DFT results

Cr$_4$NbN$_5$ (Immm, #71), using the Ti$_4$NbN$_5$ cell parameters
functional: GGA-PBEsol
density of states within about 0.2 eV of the Fermi level: 0.545 states/eV per atom
spin polarisation near the Fermi level: 40.60 %
largest spin moment on one atom: 2.588 μB

WCrB8 (C2/m), -3% biaxial strain in the (100) plane
functional: GGA-PBE
density of states within about 0.2 eV of the Fermi level: 0.101 states/eV per atom
energy relative to the unstrained cell: 30.78 meV/atom
mean in-plane stress, positive in tension: -21.06 GPa

ordered MnHg$_{0.5}$Cd$_{0.5}$ (Fm$\bar{3}$m, #225), +2.4% [111] uniaxial strain, lateral dimensions fixed
functional: DFT-LDA
density of states within about 0.2 eV of the Fermi level: 0.558 states/eV per atom
mean Fermi velocity: 4.572 10⁵ m/s
largest spin moment on one atom: 4.147 μB

SrNi2Ge2 (I4/mmm)
functional: r2SCAN meta-GGA
density of states within about 0.2 eV of the Fermi level: 0.599 states/eV per atom

Au$_2$Sb (P4/nmm, #129)
functional: MS2
density of states within about 0.2 eV of the Fermi level: 0.440 states/eV per atom

TaCu (R-3m)
functional: revPBE
density of states within about 0.2 eV of the Fermi level: 0.774 states/eV per atom
mean Fermi velocity: 5.257 10⁵ m/s
energy relative to the P63/mmc structure: -350.6 meV/atom

zinc-blende HfN, at a pressure of 5 GPa
functional: GGA-PBE
density of states within about 0.2 eV of the Fermi level: 0.307 states/eV per atom

MoN (P6$_3$/mmc, #194), (0001) in-plane biaxial strain of -3%
functional: r2SCAN meta-GGA
density of states within about 0.2 eV of the Fermi level: 0.355 states/eV per atom